Calculations on the etch step *WO2 + *F → WO2F(g) (the W is an adatom, and takes F from the terrace) on W(110) with 8.0 F per nm² on its terrace (1.13 nm² cell) with r2SCAN+rVV10 (remark: the open-shell product is less sure) yield a zero-point correction to the reaction energy (to the separated products) of -0.04 eV.

With DFT-HSE06, we obtain for a Li interstitial defect in AlN (aluminum nitride) (with the pure elements as reservoirs) (remark: a lower state may be missing; not checked against measurements) a formation energy with Fermi level in mid gap of 1.33 eV, a most stable charge with Fermi level in mid gap of 1 e and a formation energy with Fermi level at valence band top (charge +1) of -1.47 eV.

With DFT-r2SCAN, we obtain for a suspended (111)-oriented film, 3.07 nm in thickness, of Al-Sc compound Al$_{3}$Sc in No. 221 (13 atomic layers, 300 K, current along [10-1]) (remark: not checked against measurements) a ballistic conductance per width of 14.9 G₀/nm, a ballistic conductance per cross-sectional area of 0.377 ×10¹⁵ S/m², a ratio to the bulk's ballistic conductance per area of 0.659 and a ratio to the bulk's conductivity (at the same constant relaxation time) of 0.459.

Calculations on pseudomorphic Ni/Co(0001) with rev-vdW-DF2 (remark: the same calculation in r2SCAN+rVV10 missed its lab check on wetting; the program warned about an electronic state) yield a binding energy per atom of the first monolayer against free atoms (positive if bound) of 5.00 eV.

With DFT-r2SCAN, we obtain for an O atom (bonded to 3 Ga; to 4 Ga without the defect; 2.45 Å from the defect) at an O vacancy holding one H (charge -1; as H on metal; the missing O was bonded to 4 Ga; nearest metals Ga at 1.2 Å, Ga at 1.5 Å, Ga at 3.2 Å, Ga at 3.4 Å and Ga at 3.4 Å) in a-Ga$_{2}$O$_{3}$ (remark: not checked against measurements; a learned potential made the glass; metals trap two of the electrons, and in HSE06 such forms are almost never as stable as charge +1; without the cell's charged background, about 0.2 eV higher per unit of positive charge; with the core hole its sign may differ) an initial-state O 1s binding-energy shift (relative to its element's mean in the defect-free film) of -0.52 eV and an initial-state O 1s binding-energy shift (relative to the same atom without the defect) of -0.58 eV.

With PBE0-D3(BJ)/SMD//B3LYP-D4, we obtain for Si-N bond scission by aqueous HF in Si(OH)$_{2}$F-NHSiH$_{3}$ (a model cluster for Si3N4) (3 further explicit waters, etchant at 1 mol/L, associative path) (remark: this method missed its lab check) a Gibbs energy of the reactant complex relative to the separated reactants (25 °C) of 11.3 kJ/mol, a Gibbs energy of the first transition state relative to the separated reactants (Si-F forms and 2 H transfers, 25 °C) of 41.6 kJ/mol, a Gibbs energy of the first intermediate relative to the separated reactants (adduct, 25 °C) of 19.9 kJ/mol, a Gibbs energy of the second transition state relative to the separated reactants (H transfer, 25 °C) of 19.4 kJ/mol, a Gibbs energy of the second intermediate relative to the separated reactants (adduct, 25 °C) of -11.7 kJ/mol and a Gibbs energy of the third transition state relative to the separated reactants (Si-N breaks, 25 °C) of 0.9 kJ/mol.

With ωB97M-V/SMD//B3LYP-D4, we obtain for the aqueous cleavage of the Si-O bond of Si(OH)3-OSiH3 (a cluster model of SiO2) by water (helped by NH4⁺) (3 further explicit waters, etchant at 1 mol/L, an alternative to the lowest path found, associative path) (remark: this method missed its lab check) a Gibbs energy barrier at 25 °C (largest rise from the reactants or any minimum reached first) of 86.5 kJ/mol.

Calculations on an O atom (bonded to 4 Zn; 3.04 Å from the defect) at an O vacancy holding two H (charge +2; as one H on metal and a hydroxyl; the missing O was bonded to 1 In, 1 Ga and 2 Zn; nearest metals Ga at 1.9 Å, Zn at 2.0 Å, Zn at 2.2 Å, In at 3.1 Å and Ga at 3.5 Å) in amorphous indium gallium zinc oxide with an atomic ratio of In:Ga:Zn = 1:3:6 with HSE06 on r2SCAN geometries (remark: such values missed their lab check; a learned potential made the glass) yield a quadrupole coupling C_Q of ¹⁷O of 1.73 MHz.

Calculations on an unsupported 6-cation-layer ZrO$_{2}$ (100) slab cleaved from the monoclinic P21/c phase (at +3% biaxial strain, bare) with r2SCAN+rVV10 (remark: not checked against measurements) yield a surface energy (mean of both faces, relative to the equally strained crystal) of 1.83 J/m², an energy relative to the bulk monoclinic (P21/c) phase without strain of 629.6 meV per cation, an energy of the equally strained crystal that it was cut from relative to the bulk monoclinic (P21/c) phase without strain of 71.0 meV per cation and a magnitude of the difference between its faces' vacuum levels of 0.00 eV.

With B2GP-PLYP-D3(BJ)//ωB97X-D3(BJ), we obtain for gaseous HI (name: hydrogen iodide) (remark: not checked against measurements) an adiabatic ionization energy of 10.18 eV and an adiabatic electron affinity (the anion is in loosely held pieces) of 0.18 eV.

With r2SCAN+rVV10//rev-vdW-DF2, we obtain for the reaction CH3NH2* → CH3* + NH2* on Al/Ir-terminated IrAl(110) (remark: the same calculation in rev-vdW-DF2 missed its lab check) an activation barrier from the adsorbed reactant of 2.20 eV and an energy of the transition state relative to the gas-phase reactant of 0.88 eV.

With r2SCAN+rVV10, we obtain for lanthanum-doped ZrO$_{2}$ in the polar Pca2_1 phase, La on 6.25% of cation sites with compensating V_O on 1.56% of O sites ((111) film at -3% biaxial strain, one quasi-random Zr30La2O63 cell) a mean Bader charge of La of 2.14 e, a mean Bader charge of Zr of 2.68 e and a mean Bader charge of O of -1.34 e.

Calculations on BF$_{2}$/Mo(321) with rev-vdW-DF2 (remark: this method missed its lab check) yield a formation energy (against HF(g), BH3(g) and H2(g)) of -3.55 eV.

With r2SCAN on HSE06 geometries, we obtain for F on O's site next to N on O's site in InGaZnO4 in P2/m (Ga and Zn ordered in rows, charge +1, spin 1/2, on the O site with 2 Ga and 2 Zn at a mean 2.03 Å and the O site with 3 In and 1 Zn at a mean 2.12 Å, about Cs symmetry, nucleus: Zn with 4 O at 1.94 to 2.02 Å, 2.57 Å from the atom with the most spin) a quadrupole coupling eQVzz/h of ⁶⁷Zn of 8.73 MHz and a net spin on the atom (in its Voronoi cell) of 0.017 electrons.

With r2SCAN+rVV10, we obtain for ZrCl$_{4}$ on clean Cu(100) (coverage 0.99 per nm², intact) a deformation energy of the surface of 0.34 eV, a deformation energy of the adsorbate of 2.53 eV, an interaction energy of the deformed adsorbate and surface of -4.78 eV, a nonlocal dispersion term of the adsorption energy of -0.69 eV, a zero-point energy change on adsorption of 0.01 eV and a highest harmonic wavenumber of the adsorbate of 298 cm-1.

With r2SCAN+rVV10, we obtain for the etch step *RuCl + *Cl → RuCl2(g) (the Ru is an adatom, and takes Cl from the terrace) on Ru(0001) with a terrace Cl density of 6.0 per nm² (1.01 nm² cell) (remark: not checked against measurements; the open-shell product is less sure) an overall barrier (largest rise from any state to a later one, desorption included) of 4.00 eV.

With r2SCAN+rVV10, we obtain for phosphosilicate glass with one P to eight Si (remark: the glass is a bond-switching model) a density of 2.31 g/cm³.

Calculations on the gas-phase dissociative ionization e⁻ + RhClBr → RhCl⁺ + Br + 2 e⁻ with PBE0-D3(BJ)//ωB97X-D3(BJ) (remark: not checked against measurements) yield a thermochemical threshold energy at 0 K of 11.64 eV.

With PBE0-D3(BJ), we obtain for gaseous Ge(hfac)2 (hfac: hexafluoroacetylacetonato) a dipole moment of 0.15 D, a HOMO energy of -8.29 eV, a calculated HOMO-LUMO gap of 5.08 eV, a zero-point energy of 352.6 kJ/mol, a standard entropy at 298 K of 730 J/(mol K) and a harmonic wavenumber of the strongest infrared band of 1279 cm-1.

With r2SCAN+rVV10, we obtain for Hf$_{0.5}$Zr$_{0.5}$O$_{2}$ in the tetragonal P42/nmc structure with Ba replacing 6.25% of the cations, charge-balanced by vacancies on 3.12% of the O sites (clamped to the polar phase's (111) plane at -2% biaxial strain, in its own lowest orientation, one quasi-random Hf15Zr15Ba2O62 cell) (remark: the tetragonal cell is distorted, and is tetragonal only on average) an effective coordination number of Ba of 7.6, a mean bond length of Ba of 2.609 Å, an effective coordination number of Hf of 6.4, a mean bond length of Hf of 2.116 Å, an effective coordination number of Zr of 6.7 and a mean bond length of Zr of 2.145 Å.

With transition-state theory on ωB97M-V//PBE0-D3(BJ), we obtain for the gas-phase reaction SeH(tBu) → SeH2 + Me2C=CH2 (remark: not checked against measurements; the program warned about an electronic state) a log10 of the high-pressure rate constant in s⁻¹ (200 °C) of -11.7, a log10 of the high-pressure rate constant in s⁻¹ (300 °C) of -7.2 and a log10 of the high-pressure rate constant in s⁻¹ (400 °C) of -4.0.

With PBE0-D3(BJ), we obtain for the gas-phase reaction Ta(NtBu)H3 → Ta(NtBu)H2 + H a Ta-H distance to the leaving ligand in the reactant of 1.781 Å, a total Wiberg-Mayer bond order to the leaving ligand of 0.87, a relaxed force constant of the bond that breaks of 193 N/m, a Bader charge on the leaving ligand in the reactant of -0.51 e and an electronic dissociation energy to unrelaxed fragments of 341 kJ/mol.

With rev-vdW-DF2, we obtain for the elementary step CCHNCC* + * → CCHNC* + C* on Ni(111) a C-C distance in the transition state (breaking bond) of 1.98 Å, a magnitude of the transition state's imaginary frequency (rigid slab) of 401 cm-1, a net Bader charge on the adsorbate in the transition state of -1.13 e and a zero-point correction to the forward barrier of -0.06 eV.

Calculations on an O atom (bonded to 3 Ga; 3.58 Å from the defect) at interstitial H (charge +1; as a hydroxyl; nearest metals In at 2.7 Å, In at 2.7 Å, Ga at 2.8 Å, In at 2.8 Å and In at 2.9 Å) in a-In-Ga-O (cation ratio In:Ga = 1:1) with DFT-r2SCAN (remark: not checked against measurements; a learned potential made the glass; includes a lasting rearrangement of the glass; without the cell's charged background, about 0.2 eV higher per unit of positive charge; with the core hole its sign may differ) yield an initial-state O 1s binding-energy shift (relative to its element's mean in the defect-free film) of 0.02 eV and an initial-state O 1s binding-energy shift (relative to the same atom without the defect) of -0.13 eV.

Calculations on the gas-phase ion-pair formation e⁻ + Mg(NH2)(NEtMe) → Mg(NEtMe)⁺ (rearranged) + NH2⁻ + e⁻ with PBE0-D3(BJ)//ωB97X-D3(BJ) (remark: not checked against measurements) yield a thermochemical threshold energy at 0 K of 9.55 eV.

Calculations on monoclinic (P21/c) ZrO2 with Ba on 9.38% of the cation sites and compensating vacancies on 4.69% of the O sites (stress-free, one quasi-random Zr29Ba3O61 cell) with DFT-HSE06 (remark: not checked against measurements) yield a mean optical permittivity of 4.40.

Calculations on the gas-phase dissociative electron attachment e⁻ + TiMeF → TiF + CH3⁻ with r2SCAN-D4//ωB97X-D3(BJ) (remark: not checked against measurements) yield a thermochemical threshold energy at 0 K of 2.74 eV.

Calculations on an extra H atom in amorphous Pd78Cu6Si16 (in one cell, at the highest saddle of the easiest endless path, with nearby atoms Pd 1.70, Pd 1.74, Pd 1.75 Å away, without zero-point energy) with DFT-r2SCAN (remark: this method missed its lab check on diffusion barriers; for H in metallic glasses such barriers are mostly above the measured ones; a learned potential made the glass) yield an activation energy of permeation (per atom, from H2 gas) of 0.11 eV.

Calculations on the decomposition of adsorbed SiClN(C(CH$_{3}$)(NCH$_{3}$))(CH$_{3}$) to adsorbed Me-amd and SiCl on Si-terminated MnP-type RhSi(011) (lattice parameters b < a < c) (Me-amd: N,N'-dimethylacetamidinate) with RPBE//rev-vdW-DF2 yield an activation barrier from the adsorbed reactant of 0.73 eV.

With optB88-vdW//r2SCAN+rVV10, we obtain for the reaction [C5HF6O2]* + MoCl5 → Cl* + [C5HF6O2]MoCl4* at a full inhibitor layer of hexafluoroacetylacetone (enol) (bound by Hhfac → C5HO2F6* + ½ H2; 2.8 per nm²) on clean TiN(100) surface (1.78 nm² cell) (remark: not checked against measurements; from a constrained structure, not a true saddle; the adsorbed precursor is ionized, so this holds only at about one per cell) an activation barrier (from the adsorbed state) of 3.56 eV.

Calculations on H interstitial near the amorphous Al$_{2}$O$_{3}$/amorphous InGa$_{3}$Zn$_{2}$O$_{8}$ interface (1.3 Å into the amorphous InGa3Zn2O8 from interface 2, bonded to 1 O at charge +1, bonded to 1 Ga + 1 In at charge -1) with HISS (remark: one site in one model; not converged with the cell's size; its depth differs with its charge; the same calculation in HSE06 missed its lab check) yield an effective correlation energy U (charge 0) of -3.68 eV.

With HISS, we obtain for one extra H2O molecule (intact or dissociated into two OH groups) in amorphous In-Ga-Zn-O (In:Ga:Zn = 3:2:1) (at a site beside a void where it rests at charge 0 as two hydroxyls, with O bonded to In at 2.19 Å, In at 2.27 Å, In at 2.38 Å, and O bonded to Ga at 1.96 Å, Ga at 2.02 Å) (remark: a learned potential made the glass; not checked against measurements, and a related check on crystals missed; one site in one model) an energy as two hydroxyls less that as the whole molecule of -0.06 eV.